Calculated properties

compound & symmetry & case & functional & remark & result & measured \\
\hline
tetragonal strontium monoxide & P4_2/mnm, tetragonal & same cell size and shape as BaO & G0W0+BSE & - & BSE refractive index at 589 nm 1.874 & unstrained SrO (Fm-3m): refractive index 1.87 (at 589.3 nm, 293 K) \\
orthorhombic ordered Ba0.5Sr0.5PtGaSn2 & Amm2, orthorhombic & - & r²SCAN & - & average volume per atom 25 A^3/atom & - \\
orthorhombic Ti3NbN4 & Pmm2, orthorhombic & - & PBEsol+DMFT & - & long-time d-shell moment in the paramagnet (maximum over sites) 0.241 μB; largest instantaneous d-shell moment m_inst 1.575 μB; QP mass enhancement 1.248 & - \\
In2Ga5N4As3 & Cm & - & r²SCAN & without LO-TO splitting & ω_max(Γ) 612 cm⁻¹ & - \\